Q: What does DFT-r2SCAN give for the rhombohedral NaLuO$_2$(0001) surface (R$\bar{3}$m)?
A: The surface formation energy is 1.01 J m⁻².

Task: estimate the DFT-r2SCAN result for LiLuF4 (P-42c).
Answer: ΔH$_f$ -3.99 eV/atom

Q: What does r2SCAN+rVV10 give for the trigonal TiNb$_2$(21$\bar{3}$0) surface (P$\bar{3}$m1)?
A: The surface formation energy is 2.52 J m⁻².

Q: What does Boltzmann equation in PET-MAD, on a structure that the potential relaxed and DFT didn't give for orthorhombic Zn$_4$InPS$_4$ (Cmc2$_1$) (temperature: 300)?
A: The average κ$_L$ at 300 K (MLIP, BTE) is 18.51 W m⁻¹ K⁻¹, the phonon thermal conductivity in the direction of highest conductivity at 300 K from Boltzmann transport calculations with an ML potential is 19.93 W m⁻¹ K⁻¹, the lattice thermal conductivity along the least conductive direction at 300 K (BTE, machine-learned potential) is 16.60 W m⁻¹ K⁻¹, the lattice thermal conductivity anisotropy ratio κ$_{max}$/κ$_{min}$ at 300 K (BTE, machine-learned potential) is 1.20, the Tr(κ$_L$)/3 of the isotope-pure crystal at 300 K from the phonon Boltzmann equation with an ML interatomic potential is 19.17 W m⁻¹ K⁻¹ and the mode-averaged relative phonon linewidth ⟨Γ/ω⟩ (MLFF + BTE, 300 K) is 1.80 %.

Q: What does DFT-r2SCAN give for the (100) surface of MgCo2O4 (P4122) (remark: may be polar)?
A: The surface formation energy is 1.71 J m⁻².

Q: What does r2SCAN+rVV10 give for monoclinic BaSrPH (P2$_1$/c)?
A: The atomic volume is 26.1 Å3/atom.

Q: What does DFT-r2SCAN give for tetragonal SrCu$_4$As$_3$ (P4/mmm)?
A: The ΔH$_f$ is -0.37 eV/atom.

Task: estimate the DFT-r2SCAN result for Ca2V2O7 (Ima2).
Answer: modulus of rigidity (G) 59 GPa and modulus of elasticity in tension 154 GPa

Task: estimate the perturbation theory (r2SCAN) result for ullmannite-type BiIrTe (temperature: 600, bands: hse06, carriers: holes, doping: 19).
Answer: ion-clamped dielectric constant passed to AMSET 23.0

Q: What does Boltzmann equation in the hybrid HSE06 give for monoclinic Hf$_4$WO$_{11}$ (C2) (temperature: 300)?
A: The orientationally averaged κ$_{ph}$ at T = 300 K from the BTE with HSE06 force constants is 6.42 W m⁻¹ K⁻¹, the phonon thermal conductivity κ$_{ph}$ at 300 K in the direction of poorest heat conduction, calculated with HSE06 is 4.08 W m⁻¹ K⁻¹, the ratio of the largest to the smallest principal lattice thermal conductivity at 300 K calculated with the HSE06 hybrid functional is 2.4, the mean phonon Γ/ω (HSE06, 300 K) is 1.9 % and the HSE06 BTE fraction of phonon thermal conductivity arising from intermode tunneling at 300 K is 5.88 %.

Q: What does r2SCAN+U give for Zn2Ni2PdPtO8 (P2221) (temperature: 300, grain: 50) (remark: without scattering by spins)?
A: The phonon thermal conductivity κ$_{ph}$ in the direction where it is highest, from the Boltzmann equation with r2SCAN+U at 300 K is 34.01 W m⁻¹ K⁻¹, the κ$_l$,avg (300 K, isotopically pure, BTE, r²SCAN+U) is 33.51 W m⁻¹ K⁻¹, the a-axis lattice thermal conductivity κ$_{lat}$ at 300 K (r2SCAN+U, phonon BTE) is 32.47 W m⁻¹ K⁻¹, the lattice contribution to the thermal conductivity along b at 300 K (Peierls–Boltzmann equation, r2SCAN with a Hubbard U correction) is 31.79 W m⁻¹ K⁻¹ and the lattice thermal conductivity along the c axis at 300 K (BTE, r2SCAN+U) is 34.01 W m⁻¹ K⁻¹.

Q: What does strained cells' levels (r2SCAN, without spin-orbit coupling) give for tetragonal Cu$_3$Hg$_2$Ga$_3$Ge$_4$Te$_{16}$ (P$\bar{4}$)?
A: The conduction-band deformation potential is 0.8 eV.

Q: What does r2SCAN+D4 give for rhombohedral BiScAlTe$_3$ (R$\bar{3}$m)?
A: The ΔH$_f$ is -0.78 eV/atom.

Task: estimate the r2SCAN+U result for rhodonite (MnSiO3) (P-1) (remark: the magnetic order is undecided).
Answer: site magnetic moment (max.) 4.26 Bohr magnetons, spontaneous magnetization 0.20 T and magnetic energy difference ΔE = E$_{other}$ − E$_{FM}$ (lowest-energy other order) -6 meV per magnetic atom

Q: What does AMSET without the carriers' screening of phonons (r2SCAN's bands fitted to HSE06's, with spin-orbit coupling) give for cubic LiNbTcBi (F$\bar{4}$3m) (temperature: 300, bands: hse06, carriers: holes, doping: 19)?
A: The hole mobility at 300 K (AMSET) is 174 cm2/V·s, the AMSET hole mobility along the second-best axis at 300 K is 174 cm2/V·s, the polar optical phonon (POP) fraction of intrinsic hole scattering at 300 K is 75 %, the intrinsic hole–polar-phonon scattering rate at 300 K is 16.4 per ps, the μ$_h$ (p = 10¹⁹ cm⁻³, 300 K, AMSET) is 151 cm2/V·s and the AMSET-predicted p-type electrical conductivity at a carrier density of 10¹⁹ cm⁻³ and T = 300 K is 243 S/cm.

Task: estimate the self-consistent phonons (a learned potential corrected by r2SCAN+rVV10, on DFT's structure as the potential relaxed it when warm) result for hexagonal NaTaSe$_2$ (P6$_3$/mmc) (temperature: 300).
Answer: static ω$_{min}$ in the supercell (SCPH, r2SCAN-corrected ML potential, T = 300 K) 24 cm^-1, lowest static phonon frequency among unit-cell-doubling modes at 300 K from SCPH using an r²SCAN-corrected interatomic potential 24 cm^-1, static-limit frequency of the softest q = 0 optical phonon at 300 K from SCPH with a machine-learned force field corrected to r²SCAN 35 cm^-1, degree of anharmonicity at 300 K (SCPH, machine-learned potential corrected to r2SCAN+rVV10) 0.16, volume at 300 K from SCPH with an r2SCAN-corrected machine-learned potential 20.12 Å3/atom and vibrational free energy F$_{vib}$ at T = 300 K (SCPH, r²SCAN-corrected ML potential) -16.4 meV atom⁻¹

Q: What does DFT-r2SCAN give for monoclinic WO2 (P21/c)?
A: The MFP below which phonons contribute 50% of κ$_{lat}$ at 300 K (r²SCAN, BTE) is 155.2 nm and the proportion of heat-carrying phonon scattering due to four-phonon interactions in an r2SCAN BTE calculation at 300 K is 1.8 %.

Task: estimate the DFT-r2SCAN result for cubic Ca$_4$MgNi$_3$H$_{12}$ (Im$\bar{3}$m).
Answer: smallest principal value of ħω_p 3.57 eV, middle principal plasma frequency normalised by the highest 1, solar absorptance α$_s$ (flat surface) 57 %, light transmittance τ$_v$ of a layer of thickness 10 nm under daylight illumination 44 %, plasmonic quality factor −ε$_1$/ε$_2$ at 633 nm 0.00 and reflectivity at 633 nm 39 %

Q: What does DFT-PBEsol give for ScZr2N3 (P63mc)?
A: The theoretical density is 6.45 g/cm^3, the energy relative to the most stable decomposition products is 9 meV atom⁻¹ and the D(E$_F$) is 0.15 per eV per atom.

Q: What does DFT-r2SCAN give for tau-MnAl (P4/mmm)?
A: The ΔH$_f$ is -0.32 eV/atom.
In the lab, MnAl (phase not stated) shows a formation enthalpy of -43.4 kJ/mol.

Q: What does r2SCAN+rVV10 give for tetragonal MnGa$_2$GeN$_4$ (I$\bar{4}$2m)?
A: The modulus of rigidity (G) is 92 GPa and the modulus of elasticity in tension is 236 GPa.

Q: What does full matrix elements in PBEsol, on HSE06's bands give for cubic Sc$_4$C$_3$ (I$\bar{4}$3d) (carriers: electrons)?
A: The electron mobility calculated with full electron–phonon matrix elements is 250 cm2/V·s.

Q: What does DFT-HSE06 give for ZnPt2O5 (Pnma)?
A: The net magnetic moment μ is 0.00 μB per atom.

Task: estimate the DFT-PBEsol result for trigonal Mg$_3$Zr$_9$C$_2$N$_{10}$ (P$\bar{3}$m1) (wavelength: 555, thickness: 200).
Answer: b* -22, CIELAB chroma C*$_{ab}$ 22, solar absorptance α$_s$ (flat surface) 54 %, light transmittance τ$_v$ of a layer of thickness 200 nm under daylight illumination 12 %, hyperbolic bandwidth 0.00 eV and reflectance difference between polarizations at 555 nm 0 points

Task: estimate the r2SCAN+rVV10 result for orthorhombic CsYMnS$_3$ (Cmcm).
Answer: theoretical density 3.79 g/cm^3, energy relative to the most stable decomposition products -2 meV atom⁻¹ and cohesive energy 4.80 eV/atom

Q: What does DFT-r2SCAN give for Cs2Hf7O15 (C2/m) (temperature: 300)?
A: The isotopically pure average lattice thermal conductivity at 300 K (r2SCAN, BTE) is 3.27 W m⁻¹ K⁻¹, the proportion of heat-carrying phonon scattering due to four-phonon interactions in an r2SCAN BTE calculation at 300 K is 4.9 % and the MFP below which phonons contribute 50% of κ$_{lat}$ at 300 K (r²SCAN, BTE) is 15.6 nm.

Task: estimate the Boltzmann equation in the hybrid HSE06 result for tetragonal YScNi$_2$Sb$_2$ (P$\bar{4}$m2) (temperature: 300).
Answer: orientation-averaged phonon thermal conductivity at 300 K calculated with the HSE06 hybrid functional 8.7 W m⁻¹ K⁻¹, lowest directional lattice thermal conductivity at 300 K from the Boltzmann transport equation with HSE06 7.71 W m⁻¹ K⁻¹, ratio of κ$_L$ along the most conductive direction to that along the least conductive at 300 K (Boltzmann transport, HSE06) 1.20, HSE06 mean relative line width of the phonon modes at 300 K from the Peierls-Boltzmann equation 0.57 % and HSE06 BTE fraction of phonon thermal conductivity arising from intermode tunneling at 300 K 0.99 %

Q: What does DFT-r2SCAN give for cubic Hf$_2$GeN$_4$ (Fd$\bar{3}$m)?
A: The modulus of rigidity (G) is 140 GPa and the modulus of elasticity in tension is 348 GPa.

Task: estimate the r2SCAN+DMFT at 600 K with a fixed double counting, paramagnetic, with an assumed rate for phonons result for orthorhombic Ba$_2$Mn$_3$GaAs$_4$ (C222) (double counting: fixed, bands: r2scan, kelvin: 600).
Answer: DMFT resistivity at 600 K 954 μΩ cm and paramagnetic DMFT Seebeck coefficient at 600 K -64 μV/K

Q: What does Meep, on r2SCAN+rVV10 with the gap of HSE06 give for Li2InGa2Si2As (P3m1)?
A: The wire-grid extinction ratio (ER) at λ = 365 nm is 60.6 dB and the wire-grid polarizer transmittance at 365 nm is 57 %.

Q: What does r2SCAN+rVV10 with independent particles and HSE06's gap, at long wavelengths give for triclinic LiCu$_4$B$_9$C$_{12}$N$_9$I$_5$ (P1) (gap: HSE06, wavelength: 589, thickness: 500)?
A: The static refractive index in the independent-particle approximation is 2.54 and the independent-particle birefringence Δn in the long-wavelength limit is 0.889.

Task: estimate the rev-vdW-DF2 result for tetragonal YHF (P4/nmm).
Answer: theoretical density 4.79 g/cm^3, energy relative to the most stable decomposition products 59 meV atom⁻¹ and D(E$_F$) 0.23 per eV per atom